First-principles data

## ordered Nb0.5Ta0.5Mo (space group #225), (110) surface plane, 9.0 Å film
LDA results
remark: doubtful: it includes the strain energy of another functional's geometry
surface energy γ: 3.00 J m-2

## TaWCo6 (space group #187)
LDA results
average DOS within approximately ±0.4 eV of the Fermi level: 0.927 states/eV per atom

## TaMoS2Se2 (space group #156), neutral tantalum-site vacancy, 24-atom cell
PBE+D3(BJ) results
average DOS within approximately ±0.4 eV of the Fermi level: 0.254 states/eV per atom

## CuAgBr2 (space group #115)
PET-MAD-S 1.6 (machine-learned potential) results
atomic volume: 26.1 Å³ per atom

## ordered Sn0.75Ge0.25SSe (space group #156)
vdW-DF-C09 results
harmonic average of the effective mass of holes over crystal directions: 0.710 m_0

## Li2AgP (space group #194)
GGA-PBEsol results
average DOS within approximately ±0.2 eV of the Fermi level: 0.077 states/eV per atom

## ordered Al0.25In0.75N (space group #215)
r²SCAN results
atomic volume: 14.1 Å³ per atom

## KNaNiF6 (space group #216)
PET-MAD-S 1.6 (machine-learned potential) results
remark: doubtful: the cell and its end members may not have kept one structure
mixing enthalpy with respect to Fm-3m K2NiF6 and Fm-3m Na2NiF6: 12.83 meV/atom